[DFT (r2SCAN)] cobalt in Fm-3m, Mn_Co-C_i pair, 108-site supercell, 3.96 Å separation, 1 shared host neighbour, C coordinated by 6 Co, antiparallel moments: minimum C-Co distance = 1.86 angstrom